{"compound": "AgCu5", "space_group": "P4/mmm", "system": "-0.75% uniaxial strain along [110]", "method": "HSE06", "calculated VBM–CBM gap [eV]": 0.00}
{"compound": "tetragonal InAlPAs", "space_group": "P-4m2, #115", "system": "in the unit cell of InAlPSb", "method": "HSE06", "calculated VBM–CBM gap [eV]": 1.11}
{"compound": "hexagonal CsCdP", "space_group": "P-6m2, #187", "method": "M11", "calculated VBM–CBM gap [eV]": 4.72}
{"compound": "orthorhombic Al2Ga2P3As", "space_group": "Fmm2, #42", "method": "GAM", "calculated VBM–CBM gap [eV]": 1.79}